Formula  Case  Theory  Total intrinsic atomic orbital charge on the outer waters [e]
aqueous [Pb(C2H7O7P2)(H2O)4]⁺  pentagonal pyramidal, singlet, ligand bound by 2 phosphoryl O, protonated at alcohol O and phosphoryl O ×3; ligand, in any protonation state: 1-hydroxyethane-1,1-diphosphonate  ωB97M-V/SMD//B3LYP-D4 with 12 explicit outer waters  0.33